First-principles data

HISS run on monoclinic InGaZnO4 (space group P2/m), P dopant on an O site (P_O), cation-ordered cell, O site with 3 In + 1 Zn neighbours and average bond length 2.12 Å, M = 1 μB at charge +6, M = 0 μB at charge +5 (remark: it has rearranged away from the named sites; one charge is never the lowest (negative U); an unsure charge correction; this method missed its lab check) finished: transition level above valence band (+6/+5) = 0.96 eV, transition level below conduction band (+6/+5) = 3.08 eV
HSE06-D3(BJ)//r2SCAN+rVV10 run on a-SiO2 slab with 4.1 surface OH per nm², reaction AcOH → OAc* + H* (by O-H scission, opening one of the surface's Si-O bonds; AcOH = acetic acid), A = 1.45 nm² per cell (remark: r2SCAN+rVV10 missed its lab check on barriers; a lower path may exist; one patch of a glass that a learned potential made; the slab has a lower form) finished: activation barrier (from the adsorbed state) = 1.57 eV, transition-state energy (relative to the separated reactants) = 0.46 eV